Simulation summary

LaBiO2I2 (P4mm), free-standing 2D crystal, 3 layers; PBE+D4; calculated band-gap energy 0.9 eV
WMoIn2As2 (C2/m); RPBE; calculated band-gap energy 0.0 eV